ordered In0.25Al0.75As (space group P-43m, No. 215), Nb substitutional on Al (Nb_Al), chemically ordered alloy by DFT (r2SCAN) -> QTAIM charge of the Nb atom with the defect in the +2 charge state 1.50 e, QTAIM charge of the Nb atom with the defect in the +1 charge state 1.39 e, QTAIM charge of the Nb atom with the defect in the 0 charge state 1.24 e, QTAIM charge of the Nb atom with the defect in the -1 charge state 1.08 e